fresnoite-type Rb₂V₃O₈ (ion: Cu, by: interstitial, directions: 1) was studied in a search for hops corrected in HSE06 (with a learned potential, which alone relaxed some or all structures), where its lowest barrier to long-range interstitial Cu migration with the HSE06 hybrid functional equals 1.21 eV.
Within a search for hops corrected in HSE06 (with a learned potential, which alone relaxed some or all structures), rhombohedral Mg₄TiGe₃O₁₂ (R3̄) (ion: Cu, by: interstitial, directions: 1) (remark: here with no correction for the supercell's size) is found to have a lowest barrier to long-range interstitial Cu migration with the HSE06 hybrid functional of 1.00 eV.
wolframite-type indium orthovanadate (P2/c) was studied in a search for hops corrected in HSE06 (with a learned potential, which alone relaxed some or all structures) (remark: here with no correction for the supercell's size), where its lowest barrier to long-range interstitial Cu migration with the HSE06 hybrid functional equals 0.5 eV.